[HSE06] C on Si's site with added H near the interface of nitrided SiO2 on the polar faces of 4H-SiC, interface 1, nitrided SiO₂ against the Si face ((0001)) of 4H-SiC, 5.8 Å into the 4H-SiC (remark: one site in one model): net spin moment, q = +1 = 0.00 μ_B
[HSE06] H interstitial defect in the vicinity of the orthorhombic HfO₂(100)/a-SiO₂ interface, on the a-SiO₂ side, 1.0 Å from interface 2, bonds: 1 O at charge +1, 1 Hf and 1 Si at charge -1 (remark: one site in one model): net spin moment, q = +1 = 0.00 μ_B, nearest-neighbor distance of the H atom, to O, charge state +1 = 0.964 angstrom, q_IAO(H), charge state +1 = 0.40 e